Q: What does r2SCAN meta-GGA give for a Ga dopant on a Zn site in tetragonal Ca-Cu-Zn compound CaCu$_{2}$Zn$_{2}$ [I4/mmm] (1/10 substitution)?
A: The substitutional energy is -0.40 eV.